DFT results

Task: estimate the r2SCAN result for YGe2 in I41/amd (+1% biaxial strain in the (001) plane).
Answer: lattice constant a 4.008 Å, lattice constant c 16.37 Å, density 5.913 g/cm³, mean distance to the nearest neighbour 2.717 Å, shortest distance from Ge to its first shell of neighbours 2.520 Å and longest distance from Ge to its first shell of neighbours 2.566 Å
In the lab, unstrained YGe2 (ThSi2 type, I41/amd) shows a = 4.064, c = 13.669 Å (powder X-ray diffraction).

Task: estimate the r2SCAN result for cubic RbCdCl₃ in #221.
Answer: density 3.553 g/cm³, mean distance to the nearest neighbour 2.826 Å, lattice constant a 5.219 Å and mean distance from the Cd site to its 6 nearest neighbours 2.610 Å

Q: What does r2SCAN give for CaGe₃Te₄ in #6?
A: The hole mass (harmonic mean over directions) is 0.148 m_e and the median energy of the optical transitions is 2.197 eV.

Q: What does LDA give for ZrTa₂SnSe₈ (zirconium tantalum tin selenide) in #10 (-1% uniaxial strain along [010])?
A: The calculated band gap is 0.00 eV.

Q: What does PET-OMAD-S (machine-learned potential) give for ZrTa3Pt2Ge4 in P1 (P1 order with 50% unlike pairs)?
A: The shear modulus (Hill average) is 52.41 GPa, the Young's modulus (Hill average) is 143.2 GPa, the highest zone-centre vibration of the computed cell is 288.3 cm⁻¹, the energy relative to the Cm order is -0.855 meV/atom, the Poisson's ratio (Hill average) is 0.366 and the longitudinal speed of sound in a polycrystal is 4.333 km/s.

Q: What does LDA give for ordered Sn₀.₅Si₀.₅O₂ in #65?
A: The energy of formation is -2.50 eV/atom.

Q: What does r2SCAN give for TaNbC2 in P-3m1?
A: The volume is 13.1 Å³/atom.

Q: What does HSE06 give for FeCoNi in P3m1 (on the lattice of RuCoNi) (remark: doubtful: the cell isn't fully relaxed)?
A: The density of states within about 0.2 eV of the Fermi level is 0.519 states/eV per atom, the spin polarisation near the Fermi level is -55.97 % and the largest spin moment on one atom is 3.153 μB.